Computed values

When Cd6LaSc (P4/mmm) (biaxial ε_∥ = +0.8%, (001) plane) is calculated with PBEsol, the calculated energy band gap is 0.00 eV.